Calculated properties

hybrid DFT (HSE06) predicts that a neutral O interstitial in Ba3Rh2BiO9 (space group P-3m1) (30-atom cell) (remark: doubtful: the moment doesn't fit the electron count, so bands are partly filled on this k-mesh) has a computed E_LUMO − E_HOMO of 0.000 eV, a net spin magnetization integrated over the cell of 5.5 μB and a max. atomic spin moment m_s of 0.851 μB. SevenNet-0 (machine-learned potential) predicts that wurtzite ZnSe (space group P63mc) has a formation energy of -0.72 eV/atom. Measurements on ZnSe (zincblende, F-43m) find a formation enthalpy of -163.2 kJ/mol (300 K). rMS-RPBEl gives the (100) surface plane of titanium monoboride (space group #63) (film 9.8 angstroms in thickness) a computed band gap of 0.00 eV. Experiment gives bulk TiB (Pnma) a band gap of 0 eV (a metal, no gap). DFT (LDA) predicts that a Co-for-Si substitution (Co_Si) in SnSiGe2 (space group #38) (1 in every 8 substituted) (remark: doubtful: it includes the strain energy of another functional's geometry) has a substitution energy E_sub of 1.52 eV. PET-MAD-S 1.6 (machine-learned potential) gives the neutral Zr vacancy (V_Zr) (next to 2 Bi, 3 Ga and 10 Zr) in Zr-Ga-Bi compound Zr10Ga3Bi3 (space group #189) (32-atom host supercell, chemical potentials taken from the elemental phases) a formation energy of 3.03 eV. DFT (r2SCAN) predicts that the neutral Si vacancy (V_Si) (site 3 of 3) in Si3CGe2 (space group #8) (36 atoms per supercell) has a maximum host-atom displacement Δr_max of 0.366 angstrom. revTPSS gives Pb3TeSeBr2 (space group #2) (remark: doubtful: it includes the strain energy of another functional's geometry) an alloy formation enthalpy from the C2/m parent compounds Pb3Te2Br2 and Pb3Se2Br2 of 8.162 meV per atom. DFT-PBEsol predicts that the (100) surface of HfPt2Cu (space group I4/mmm) (4.0 Å film) has an E_surf of 2.38 J m⁻². SevenNet-0 (machine-learned potential) predicts that the La-Ir-Ag compound La2IrAg (space group #166) has a G_Hill of 13.50 GPa, a VRH Young's modulus of 37.60 GPa, an elastic modulus C11 of 72.42 GPa, an elastic modulus C12 of 50.34 GPa, an elastic modulus C13 of 50.48 GPa and an elastic modulus C33 of 78.52 GPa. HISS predicts that the (001) surface plane of BTO (space group #15) (film 8.9 angstroms in thickness) has a computed minimum direct band gap of 5.855 eV. When bulk BaTiO3 (tetragonal, P4mm) is measured, the smallest direct gap is 3.13 eV (single crystal, 298 K, from k^2 extrapolation, optical absorption edge). PBEsol+D3 predicts that a Br-for-Cl substitution (Br_Cl) (2-fold site) in H4CdCN2OCl2 (space group #2) (1 in every 8 substituted) has a computed largest E_g near the Fermi energy of 3.383 eV and a computed E_LUMO − E_HOMO of 3.383 eV. DFT-PBEsol predicts that GaIn4AsSb4 (space group #119) has a bulk modulus B_0 of 46 GPa.